Simulation summary

[scalar-relativistic Hartree-Fock] isolated neutral Be–Zr atom pair, lowest-energy state found, zero impact parameter, as a function of c.m. collision energy (remark: not checked against measurements): distance of closest approach at 1 eV = 1.950 Å, distance of closest approach at 3 eV = 1.705 Å, distance of closest approach at 10 eV = 1.333 Å, distance of closest approach at 30 eV = 1.047 Å, distance of closest approach at 100 eV = 0.777 Å, distance of closest approach at 300 eV = 0.545 Å
[PBEsol on rescaled r²SCAN geometries] Cu (space group Fm-3m), substrate-free layer, 1.07 nm thick, parallel to the (100) plane, slab of 6 atomic layers, ordered F adlayer (7.8 atoms/nm²) on the top surface (remark: this method missed its lab check on elements' work functions): mean work function φ (upper and lower surfaces) = 5.59 eV
[rev-vdW-DF2] CoI2 (space group C2/m) (remark: open d shells are described poorly without a U): average volume per atom = 27.7 Å3/atom
[r2SCAN meta-GGA] Si, Ga_Si–F_i, charge 0, C1 symmetry, atom: the defect's F, with 1 Si and 1 Ga as neighbours: highest local vibrational mode (LVM) frequency with only this atom allowed to move = 640 cm⁻¹, Einstein wavenumber along the intermediate principal axis (all other atoms fixed) = 146 cm⁻¹, Einstein-oscillator wavenumber ν̃_E for one atom vibrating along its axis of smallest force constant in an otherwise rigid lattice = 100 cm⁻¹
[HSE06 on r²SCAN geometries] non-crystalline Ga-Zn oxide of metal composition Ga:Zn = 5:1, Ga atom (bonded to 4 O at 1.81 to 1.85 Å), non-defective cell, melt-quench realization 2 (remark: such values missed their lab check; a learned potential made the glass): ⁷¹Ga quadrupolar coupling constant C_Q = 12.4 MHz
[DD-RSH-CAM] GaInZnO4 (space group R3m), point defect Sc_Zn (remark: a further charge may be stable; this method missed its lab check): highest stable charge state = 1 e, lowest thermodynamically stable charge state = 0.00 e
[r²SCAN+rVV10//rev-vdW-DF2] cleavage of hydrogen from surface-bound CH2NH2, with CHNH2 and H both staying adsorbed, on Al3Ta(110) terminated by aluminum (remark: not checked against measurements): ΔE_rxn (species adsorbed separately) = 1.12 eV
[HSE06-D3//r²SCAN+rVV10] SiMe3Cl adsorbed on bare anatase TiO2(101), coverage 0.86 per nm², reacted: split into SiC3H9 (on O) and Cl (on Ti), 1 Si-Cl bond opened (remark: not checked against measurements; other products may be lower): energy of reactive adsorption from the gas phase, negative for exothermic adsorption = -1.51 eV
[DFT (PBEsol)] Ru_4 on single-layer WS2, adsorbed without reacting with the surface (remark: the same calculation in r2SCAN+rVV10 missed its lab check): energy of the heaped or upright form less the flat-lying form = -1.10 eV
[RPBE] the Σ25 (710)[001] symmetric tilt grain boundary in β-Sn (remark: the same calculation in r2SCAN missed its lab check; a lower structure may exist; sensitive to the k-points; may depend on the cell's size; the boundary is a wide layer): excess energy of the grain boundary per unit area = 0.142 J m⁻²
[DFT (PBEsol)] Os2BaP2 (space group I4/mmm), r²SCAN geometry: ρ₀λ product along a (constant mean free path approximation) = 18.8 ×10⁻¹⁶ Ω m², resistivity–mean free path product for transport along c, constant-λ approximation = 41.0 ×10⁻¹⁶ Ω m², resistivity × mean free path (constant MFP, based on direction-averaged conductivity) = 22.9 ×10⁻¹⁶ Ω m²
[PBEsol + transition-state theory with r²SCAN vibrations] CaAl4 (space group I4/mmm), point defect Al_i (remark: the same calculation in r2SCAN missed its lab check on diffusion in compounds): log10 of the basal-plane defect diffusion coefficient in cm²/s at 300 °C = -6.7
[ωB97M-V//ωB97X-D3(BJ)] the gas-phase dissociative ionization e⁻ + InMe3(NHMe2) → InMe2(NHMe2)⁺ + CH3 + 2 e⁻ (remark: not checked against measurements): thermodynamic threshold (T = 0 K) = 7.81 eV
[r²SCAN+SOC] PdScGe (space group P-62m), r²SCAN geometry: areal ballistic conductance for transport normal to the (0001) plane = 0.593 ×10¹⁵ S/m², areal ballistic conductance for transport normal to the (10-10) plane = 0.408 ×10¹⁵ S/m², areal ballistic conductance for transport normal to the (11-20) plane = 0.409 ×10¹⁵ S/m², areal ballistic conductance for transport normal to the (10-11) plane = 0.580 ×10¹⁵ S/m²
[DD-RSH-CAM] ordered In0.125Al0.875N (space group Cm), point defect Y_In, alloy with ordered site occupancies: donor level (+1/0) above Ev = 0.84 eV, donor level (+1/0) below Ec = 4.38 eV
[a collision-limit estimate on ωB97M(2)//PBE0-D3(BJ)] gas-phase reaction Mg(tBu)2 → Mg(tBu) + tBu (remark: not checked against measurements): upper-bound log10 k(p→∞) at 200 °C, with k in s⁻¹ = -1.7, upper-bound log10 k(p→∞) at 300 °C, with k in s⁻¹ = 2.1, upper-bound log10 k(p→∞) at 400 °C, with k in s⁻¹ = 4.7
[PBE0-D3(BJ)//ωB97X-D3(BJ)] gas-phase ligand exchange between Ta(CH3)3Cl2 and AlH3 to form TaH(CH3)3Cl and AlH2Cl (remark: not checked against measurements): ΔH_rxn at 298 K = 18.3 kJ mol⁻¹
[PBEsol on HSE06 geometries] quartz (SiO2) (space group P3_221), As_Si–Mg_Si, charge 0, spin 1/2, about C1 symmetry, nucleus: O with 1 Si at 1.61 Å and 1 Mg at 1.87 Å, 2.57 Å from the atom with the most spin (remark: HSE06, which gave the structure, may spread the hole too far): ¹⁷O hyperfine coupling (Axx + Ayy + Azz)/3 = -22.6 MHz, A_dip(¹⁷O) (A∥ = A_iso + 2A_dip) = -55.8 MHz, quadrupolar coupling constant χ of oxygen-17 = -5.31 MHz, Voronoi atomic spin population ρ = 0.371 electrons
[transition-state theory on PBE0-D3(BJ)] gas-phase reaction BCl2(NHEt) → BCl2(NH2) + C2H4 (remark: not checked against measurements): lg(k∞/s⁻¹) at T = 200 °C = -24.1, lg(k∞/s⁻¹) at T = 300 °C = -17.5, lg(k∞/s⁻¹) at T = 400 °C = -12.8
[harmonic transition-state theory on rev-vdW-DF2] CH3CO(ads) → CH3C(ads) + O(ads) on the Mo(321) surface (remark: this method missed its lab check on barriers): log₁₀ of the forward rate constant kf (s⁻¹) at 200 °C = 10.6, log₁₀ of the forward rate constant kf (s⁻¹) at 300 °C = 11.0, log₁₀ of the forward rate constant kf (s⁻¹) at 400 °C = 11.3, log10 of the reverse rate constant in s⁻¹ at 300 °C, per site at unit coverages = -2.3
[PBEsol + Boltzmann transport with a constant relaxation time] LuOsB2 (space group Pnma), r2SCAN structure, axes b < a < c (remark: the same calculation in r2SCAN missed its lab check on Hall coefficients for a constant mean free path; a component's sign depends on the scattering that is assumed): ordinary Hall coefficient R0 at 295 K in a weak field parallel to a (negative for electron-like carriers) = -15.3 ×10⁻¹⁰ m³/C, low-field Hall coefficient R0 for H ∥ b at T = 295 K = -2.15 ×10⁻¹⁰ m³/C, ordinary Hall coefficient R0 in the low-field limit (T = 295 K, H ∥ c, negative for electrons) = -3.39 ×10⁻¹⁰ m³/C, orientationally averaged weak-field ordinary Hall coefficient at 295 K = -6.95 ×10⁻¹⁰ m³/C
[HSE06-D3(BJ)//r²SCAN+rVV10] β-Si3N4(0001) with 6.0 OH and 6.0 NH per nm², reaction Mo(C6H6)2 → Mo(C6H6)* + C6H6, 1.50 nm² cell (remark: r2SCAN+rVV10 missed its lab check on barriers; a lower path may exist; from a constrained structure, not a true saddle; the slab has a lower form): activation barrier from the adsorbed state = 2.87 eV
[r²SCAN ΔSCF on r²SCAN+rVV10 geometries] hydroxylated α-Al2O3(0001) slab carrying 15.3 bridging OH groups per square nanometer of surface, N atom (in C4H12NSi; bonded to 2 C and Si; accepting an H bond from O) of the adsorbed product of the step O-H* + SiH2(NEt2)2 → O-SiH2(NEt2)* + HNEt2, adsorbed at an areal density of 0.73/nm² (remark: its lab check passed, but had no case like this; the product may have lower forms): EB(N 1s) (adsorbate-free surface E_vac = 0, calibrated to one experimental line) = 402.79 eV
[r2SCAN meta-GGA] amorphous 1:3:2 indium-gallium-zinc oxide, O atom (bonded to 2 In and 1 Ga; 3.69 Å from the defect) at an O vacancy (charge 0; the missing O was bonded to 2 Ga and 1 Zn; nearest metals Ga at 1.6 Å, Ga at 1.7 Å, Zn at 1.8 Å, Ga at 3.7 Å and Zn at 3.9 Å) (remark: such values missed their lab check; a learned potential made the glass): C_Q(¹⁷O) = -4.06 MHz, ηQ = 0.33
[r2SCAN meta-GGA] La2H5 (space group I4_1/amd), r²SCAN geometry: average Fermi velocity = 4.26 ×10⁵ m/s
[scalar-relativistic r²SCAN] isolated neutral H–Cl atom pair, spin-polarized (unrestricted), lowest state found: ⟨S²⟩ at 0.6 Å = 0.00, ⟨S²⟩ at 0.7 Å = 0.00, ⟨S²⟩ at 0.8 Å = 0.00, ⟨S²⟩ at 0.9 Å = 0.00, ⟨S²⟩ at 1 Å = 0.00, ⟨S²⟩ at 1.1 Å = 0.00
[optB88-vdW//rev-vdW-DF2] AlCl on Al/Rh-terminated RhAl(110) (remark: the same calculation in rev-vdW-DF2 missed its lab check): E_ads (negative if bound) = -2.96 eV, E_form (ref. Al(s), HCl(g), H2(g)) = -2.76 eV
[DD-r²SCAN] zincblende Si0.5Ge0.5, Sb_Si–V_Ge, ordered compound, not a random alloy, M_tot(q = 0) = 1 μB, M_tot(q = -1) = 0 μB (remark: the same atoms are lower as another defect; may be a broken-symmetry spin state; it has rearranged away from the named sites): ΔQ (0/-1) = 8.86 amu^½ Å, largest atom displacement on changing charge state, 0/-1 = 0.64 Å
[r²SCAN+SOC + Boltzmann transport with a constant relaxation time] Hg2Pt (space group P4/mmm), r²SCAN geometry (remark: the same calculation in r2SCAN missed its lab check on Hall coefficients for a constant mean free path; the lattice has imaginary phonons at 295 K in one or more functionals; the mean Hall coefficient's sign depends on the scattering that is assumed): ordinary Hall coefficient R0 at 295 K in a weak field parallel to a (negative for electron-like carriers) = -0.353 ×10⁻¹⁰ m³/C, ordinary Hall coefficient R0 in the low-field limit (T = 295 K, H ∥ c, negative for electrons) = 0.257 ×10⁻¹⁰ m³/C, orientationally averaged weak-field ordinary Hall coefficient at 295 K = -0.149 ×10⁻¹⁰ m³/C
[HSE06 on r²SCAN geometries] amorphous In-Ga-Zn oxide (In:Ga:Zn = 1:1:4), O atom (bonded to 1 In, 1 Ga and 1 Zn; 2.83 Å from the defect) at an O vacancy (charge +2; the missing O was bonded to 1 In and 3 Zn; nearest metals Zn at 2.4 Å, Zn at 2.4 Å, Zn at 2.4 Å, In at 2.6 Å and Zn at 3.1 Å) (remark: such values missed their lab check; a learned potential made the glass; includes a lasting rearrangement of the glass): C_Q(¹⁷O) = 4.50 MHz
[rev-vdW-DF2] SiH* dissociation to H* and Si* on the Ru(10-11) surface (remark: the saddle is mainly another motion than the bond's breaking): silicon-hydrogen distance in the activated complex (bond being broken) = 1.56 Å, rigid-slab imaginary frequency at the first-order saddle point, given as a positive number = 644 cm⁻¹, q_Bader(ads) at the TS = 0.32 e, ZPE difference between transition state and initial state = -0.05 eV
[HSE06 on r²SCAN geometries] amorphous In-Ga-Zn oxide (In:Ga:Zn = 1:4:1), O atom (bonded to 1 In and 2 Ga at 1.87 to 2.15 Å), defect-free, quenched sample 2 (remark: such values missed their lab check; a learned potential made the glass): C_Q(¹⁷O) = 5.69 MHz